r2SCAN+rVV10//rev-vdW-DF2 predicts that adsorbed AlF2I on the Al-terminated ZrAl3(110) slab in the D0₂₃ structure (remark: the same calculation in rev-vdW-DF2 missed its lab check) has an adsorption energy ΔE_ads (exothermic negative) of -2.65 eV and a formation energy w.r.t. Al(s) + HF(g) + HI(g) + H2(g) of -6.12 eV. r2SCAN predicts that SiC (F-43m) (in tension along [221], other stresses relaxed) has an E (small strain) of 532 GPa. rev-vdW-DF2 predicts that SiHI2 adsorbed on Ni-terminated δ-Ni2Si(100) (axes b < a < c) precovered with 5.7 I per nm² (supercell area of 1.05 nm²) (remark: this method missed its lab check on clean surfaces; an adsorbed state may be short-lived) has an adsorption energy penalty vs. the clean surface (positive = weaker binding) of 1.37 eV. HSE06 on r2SCAN geometries predicts that a Ga atom (bonded to 5 O at 1.82 to 2.28 Å) in amorphous oxide of Ga and Zn in the atomic ratio 1:1 (quenched structure 3, no defects) (remark: such values missed their lab check; a learned potential made the glass) has a ⁷¹Ga quadrupolar coupling constant C_Q of -30.6 MHz. r2SCAN+rVV10 predicts that the reaction AsH3(g) → AsH2* + H* (dissociative adsorption; AsH2 goes to the Ga atom and H to the As atom) at two bonded surface atoms (bare Ga and bare As) on clean GaAs(110) (ε_∥ = +1.5%) (1.39 nm² supercell) has an interatomic distance of the newly created As-Ga bond in the reaction product of 2.43 angstrom and an interatomic distance of the newly created H-As bond in the reaction product of 1.51 angstrom. r2SCAN+rVV10 gives the etch step (*Si)(*SiH)2SiBr + Br(g) → (*SiH)2SiBr2 + *Si• (Br• breaking the Si-Si back bond) on Si(110) capped by a monolayer of H, one on each topmost Si (1.25 nm² supercell) (remark: the etchant has already bound at the start; the saddle may be that of another motion; without the halogen atom's spin-orbit coupling) a ZPE correction to the transition-state energy (vs. separated reactants) of -0.01 eV. harmonic transition-state theory on RPBE//rev-vdW-DF2 predicts that the reaction Rh(Me-amd)(CO)* → Rh(Me-amd)* + CO* on Si-terminated MnP-type RhSi(011) (axes b < a < c) precovered with 15.2 Si per nm² (1.58 nm² cell, Me-amd: N,N'-dimethylacetamidinate) (remark: the surface itself rearranges; an adsorbed state may be short-lived; the barrier may be far too high, as the path may not begin at the reactant's lowest pose) has a log10 k_fwd (s⁻¹) at 200 °C of 4.1, a log10 k_fwd (s⁻¹) at 300 °C of 5.7 and a log10 k_fwd (s⁻¹) at 400 °C of 6.8. r2SCAN+rVV10 predicts that an isolated slab with 12 metal-atom layers built from bulk antipolar Pbca ZrO2 in the (201) orientation (indices defined for lattice constants 10.1, 5.3, 5.1 Å, nothing adsorbed) (remark: not checked against measurements; the k-mesh can miss a band edge) has an energy from the valence band maximum to the vacuum level (average of both surfaces) of 6.11 eV, a χ (mean of both faces) of 2.04 eV and a calculated bandgap energy (counting any surface states) of 4.07 eV.